Simulation summary

| Formula | System | Functional | Remark | Result |
|---|---|---|---|---|
| isolated Kr⁰–Cd⁰ atom pair | lowest electronic state found, the interaction energy over the bare nuclei's repulsion | scalar-relativistic r2SCAN | not checked against measurements | V(r)/[Z₁Z₂e²/(4πε₀r)] at a separation of 0.7 Å 0.0243; V(r)/[Z₁Z₂e²/(4πε₀r)] at a separation of 0.8 Å 0.0171; V(r)/[Z₁Z₂e²/(4πε₀r)] at a separation of 0.9 Å 0.0118; V(r)/[Z₁Z₂e²/(4πε₀r)] at a separation of 1 Å 0.00820; V(r)/[Z₁Z₂e²/(4πε₀r)] at a separation of 1.1 Å 0.00581; V(r)/[Z₁Z₂e²/(4πε₀r)] at a separation of 1.2 Å 0.00420 |
| isolated P⁰–V⁰ atom pair | lowest electronic state found, the interaction energy over the bare nuclei's repulsion | scalar-relativistic r2SCAN | not checked against measurements | V(r)/[Z₁Z₂e²/(4πε₀r)] at a separation of 0.45 Å 0.0908; V(r)/[Z₁Z₂e²/(4πε₀r)] at a separation of 0.5 Å 0.0752; V(r)/[Z₁Z₂e²/(4πε₀r)] at a separation of 0.6 Å 0.0538; V(r)/[Z₁Z₂e²/(4πε₀r)] at a separation of 0.7 Å 0.0400 |
| an isolated pair of neutral F and Al atoms | lowest electronic state found, the interaction energy over the bare nuclei's repulsion | scalar-relativistic r2SCAN | not checked against measurements | V(r)/[Z₁Z₂e²/(4πε₀r)] at a separation of 0.35 Å 0.169; V(r)/[Z₁Z₂e²/(4πε₀r)] at a separation of 0.4 Å 0.136; V(r)/[Z₁Z₂e²/(4πε₀r)] at a separation of 0.45 Å 0.111; V(r)/[Z₁Z₂e²/(4πε₀r)] at a separation of 0.5 Å 0.0917; V(r)/[Z₁Z₂e²/(4πε₀r)] at a separation of 0.6 Å 0.0661; V(r)/[Z₁Z₂e²/(4πε₀r)] at a separation of 0.7 Å 0.0508 |
| an isolated pair of neutral Ar and Sb atoms | lowest electronic state found, the interaction energy over the bare nuclei's repulsion | scalar-relativistic r2SCAN | not checked against measurements | V(r)/[Z₁Z₂e²/(4πε₀r)] at a separation of 0.25 Å 0.181; V(r)/[Z₁Z₂e²/(4πε₀r)] at a separation of 0.3 Å 0.145; V(r)/[Z₁Z₂e²/(4πε₀r)] at a separation of 0.35 Å 0.114; V(r)/[Z₁Z₂e²/(4πε₀r)] at a separation of 0.4 Å 0.0915; V(r)/[Z₁Z₂e²/(4πε₀r)] at a separation of 0.45 Å 0.0749; V(r)/[Z₁Z₂e²/(4πε₀r)] at a separation of 0.5 Å 0.0624 |
| isolated Li⁰–Zn⁰ atom pair | lowest electronic state found, the interaction energy over the bare nuclei's repulsion | scalar-relativistic r2SCAN | not checked against measurements | V(r)/[Z₁Z₂e²/(4πε₀r)] at a separation of 0.3 Å 0.174; V(r)/[Z₁Z₂e²/(4πε₀r)] at a separation of 0.35 Å 0.138; V(r)/[Z₁Z₂e²/(4πε₀r)] at a separation of 0.4 Å 0.113; V(r)/[Z₁Z₂e²/(4πε₀r)] at a separation of 0.45 Å 0.0940; V(r)/[Z₁Z₂e²/(4πε₀r)] at a separation of 0.5 Å 0.0789; V(r)/[Z₁Z₂e²/(4πε₀r)] at a separation of 0.6 Å 0.0557 |
| isolated Tc⁰–Rh⁰ atom pair | lowest electronic state found, the interaction energy over the bare nuclei's repulsion | scalar-relativistic r2SCAN | not checked against measurements | V(r)/[Z₁Z₂e²/(4πε₀r)] at a separation of 0.3 Å 0.122; V(r)/[Z₁Z₂e²/(4πε₀r)] at a separation of 0.35 Å 0.0979; V(r)/[Z₁Z₂e²/(4πε₀r)] at a separation of 0.4 Å 0.0774; V(r)/[Z₁Z₂e²/(4πε₀r)] at a separation of 0.45 Å 0.0615; V(r)/[Z₁Z₂e²/(4πε₀r)] at a separation of 0.5 Å 0.0499; V(r)/[Z₁Z₂e²/(4πε₀r)] at a separation of 0.6 Å 0.0341 |
| isolated He⁰–Tl⁰ atom pair | lowest electronic state found, the interaction energy over the bare nuclei's repulsion | scalar-relativistic r2SCAN | not checked against measurements; lacks spin-orbit coupling, which matters here | V(r)/[Z₁Z₂e²/(4πε₀r)] at a separation of 1.2 Å 0.00631; V(r)/[Z₁Z₂e²/(4πε₀r)] at a separation of 1.3 Å 0.00466; V(r)/[Z₁Z₂e²/(4πε₀r)] at a separation of 1.4 Å 0.00346; V(r)/[Z₁Z₂e²/(4πε₀r)] at a separation of 1.5 Å 0.00258; V(r)/[Z₁Z₂e²/(4πε₀r)] at a separation of 1.6 Å 0.00193; V(r)/[Z₁Z₂e²/(4πε₀r)] at a separation of 1.8 Å 0.00107 |
| an isolated pair of neutral F and Au atoms | lowest electronic state found, the interaction energy over the bare nuclei's repulsion | scalar-relativistic r2SCAN | not checked against measurements | V(r)/[Z₁Z₂e²/(4πε₀r)] at a separation of 1.2 Å 0.00275; V(r)/[Z₁Z₂e²/(4πε₀r)] at a separation of 1.3 Å 0.00152; V(r)/[Z₁Z₂e²/(4πε₀r)] at a separation of 1.4 Å 0.000696; V(r)/[Z₁Z₂e²/(4πε₀r)] at a separation of 1.5 Å 0.000152; V(r)/[Z₁Z₂e²/(4πε₀r)] at a separation of 1.6 Å -0.000194; V(r)/[Z₁Z₂e²/(4πε₀r)] at a separation of 1.8 Å -0.000527 |
| isolated Ni⁰–I⁰ atom pair | lowest electronic state found, the interaction energy over the bare nuclei's repulsion | scalar-relativistic r2SCAN | not checked against measurements | V(r)/[Z₁Z₂e²/(4πε₀r)] at a separation of 0.3 Å 0.128; V(r)/[Z₁Z₂e²/(4πε₀r)] at a separation of 0.35 Å 0.100; V(r)/[Z₁Z₂e²/(4πε₀r)] at a separation of 0.4 Å 0.0804; V(r)/[Z₁Z₂e²/(4πε₀r)] at a separation of 0.45 Å 0.0645; V(r)/[Z₁Z₂e²/(4πε₀r)] at a separation of 0.5 Å 0.0510; V(r)/[Z₁Z₂e²/(4πε₀r)] at a separation of 0.6 Å 0.0330 |
| isolated Sn⁰–Tl⁰ atom pair | lowest electronic state found, the interaction energy over the bare nuclei's repulsion | scalar-relativistic r2SCAN | not checked against measurements | V(r)/[Z₁Z₂e²/(4πε₀r)] at a separation of 0.9 Å 0.00839; V(r)/[Z₁Z₂e²/(4πε₀r)] at a separation of 1 Å 0.00596; V(r)/[Z₁Z₂e²/(4πε₀r)] at a separation of 1.1 Å 0.00422 |
| an isolated pair of neutral F and Xe atoms | lowest electronic state found, the interaction energy over the bare nuclei's repulsion | scalar-relativistic r2SCAN | not checked against measurements | V(r)/[Z₁Z₂e²/(4πε₀r)] at a separation of 0.2 Å 0.251; V(r)/[Z₁Z₂e²/(4πε₀r)] at a separation of 0.25 Å 0.193; V(r)/[Z₁Z₂e²/(4πε₀r)] at a separation of 0.3 Å 0.153; V(r)/[Z₁Z₂e²/(4πε₀r)] at a separation of 0.35 Å 0.125; V(r)/[Z₁Z₂e²/(4πε₀r)] at a separation of 0.4 Å 0.102; V(r)/[Z₁Z₂e²/(4πε₀r)] at a separation of 0.45 Å 0.0831 |
| isolated F⁰–Tc⁰ atom pair | lowest electronic state found, the interaction energy over the bare nuclei's repulsion | scalar-relativistic r2SCAN | not checked against measurements | V(r)/[Z₁Z₂e²/(4πε₀r)] at a separation of 0.5 Å 0.0699; V(r)/[Z₁Z₂e²/(4πε₀r)] at a separation of 0.6 Å 0.0457; V(r)/[Z₁Z₂e²/(4πε₀r)] at a separation of 0.7 Å 0.0291 |